We ran PET-OMat-S (machine-learned potential) on WTiCN in I4₁md (remark: without LO-TO splitting) and found that its highest-frequency Γ mode without LO–TO splitting is 680 cm⁻¹.
We ran rVV10 on CN2OS2 in P212121 (at 2 GPa) and found that its computed bandgap is 1.9 eV.